When MnAl (Pm-3m) (+1.5% shear strain between [110] and [001]) is calculated with DFT-PBEsol, the average nearest-neighbour interatomic distance is 2.507 Å, the min. Mn–1NN distance is 2.507 Å and the first-shell Mn bond distance (max.) is 2.542 Å. We ran DFT-PBEsol on LiAuSe (P63/mmc) and found that its average nearest-neighbour interatomic distance is 2.701 Å, its a is 4.353 Å and its mean distance d_avg of the 3 nearest atoms from the Se site is 2.513 Å. We ran DFT (LDA) on AlGa2In2N5 (R3m) (with the lattice vectors of Sc2Ga2AlN5) and found that its average nearest-neighbour interatomic distance is 2.109 Å and its mean distance d_avg of the 6 nearest atoms from the In site is 2.217 Å. We ran DFT-PBEsol on Zn2GeSiN4 (P21) ((001) biaxial strain, ε∥ = +3%, ε⊥ = 0) and found that its average nearest-neighbour interatomic distance is 1.870 Å, its min. Ge–1NN distance is 1.868 Å and its first-shell Ge bond distance (max.) is 1.900 Å. When a 2D form of Pb4S2SeTe is calculated with DFT-PBEsol, the average nearest-neighbour interatomic distance is 2.761 Å, the geometric thickness (center to center of the outermost atoms) is 3.091 Å, the a is 4.307 Å, the b lattice parameter is 8.731 Å and the mean first-shell distance at the Pb site is 2.852 Å. When Ga4CuAu (Pmn21) (with the lattice vectors of AuAgGa4) is calculated with DFT-PBEsol, the average nearest-neighbour interatomic distance is 2.640 Å and the mean distance d_avg of the 9 nearest atoms from the Cu site is 2.704 Å. When VTiHf2O8 (P2) (+2.4% strain along the [010] axis, no transverse cell relaxation) is calculated with DFT-PBEsol, the average nearest-neighbour interatomic distance is 1.956 Å, the min. Hf–1NN distance is 2.055 Å and the first-shell Hf bond distance (max.) is 2.093 Å. We ran DFT-PBE on a 2D form of PtHfSe4 and found that its average nearest-neighbour interatomic distance is 2.572 Å, its geometric thickness (center to center of the outermost atoms) is 3.300 Å, its a is 6.482 Å, its b lattice parameter is 7.233 Å and its mean distance d_avg of the 6 nearest atoms from the Hf site is 2.679 Å. When AuMn3La2Si4 (P-4m2) ((001) biaxial strain, ε∥ = +1.5%, ε⊥ = 0) is calculated with DFT (LDA), the average nearest-neighbour interatomic distance is 2.562 Å, the min. Si–1NN distance is 2.343 Å and the first-shell Si bond distance (max.) is 2.593 Å. We ran DFT-PBEsol on Ga4PAs2Sb (I-42m) (on the lattice of In4PAs2Sb) and found that its average nearest-neighbour interatomic distance is 2.604 Å and its mean distance d_avg of the 4 nearest atoms from the Ga site is 2.662 Å. When HfTiPb2O6 (Pmm2) ((001) biaxial strain, ε∥ = -3%, ε⊥ = 0) is calculated with DFT (LDA), the average nearest-neighbour interatomic distance is 2.008 Å, the min. Ti–1NN distance is 1.785 Å and the first-shell Ti bond distance (max.) is 1.957 Å. When AlGa2P2As (P3m1) ((0001) biaxial strain, ε∥ = -3.6%, ε⊥ = 0) is calculated with DFT-PBE, the average nearest-neighbour interatomic distance is 2.348 Å, the min. Al–1NN distance is 2.340 Å and the first-shell Al bond distance (max.) is 2.438 Å. We ran DFT-PBE on MnSe (R-3m) (with the lattice vectors of MnS) and found that its average nearest-neighbour interatomic distance is 2.566 Å and its mean distance d_avg of the 6 nearest atoms from the Se site is 2.566 Å. We ran PBE+D3(BJ) on γ-GaSe (R3m) (+3% biaxial strain in the (0001) plane, other dimensions held) and found that its average nearest-neighbour interatomic distance is 2.490 Å, its min. Ga–1NN distance is 2.463 Å and its first-shell Ga bond distance (max.) is 2.518 Å. We ran DFT-PBE on TiWCo4 (F-43m) (+2.25% biaxial strain in the (111) plane, other dimensions held) and found that its average nearest-neighbour interatomic distance is 2.484 Å, its min. Ti–1NN distance is 2.762 Å and its first-shell Ti bond distance (max.) is 2.911 Å. When IrVSi2 (Pmc21) ((001) biaxial strain, ε∥ = -3%, ε⊥ = 0) is calculated with DFT (r2SCAN), the average nearest-neighbour interatomic distance is 2.292 Å, the min. Si–1NN distance is 2.290 Å and the first-shell Si bond distance (max.) is 2.591 Å.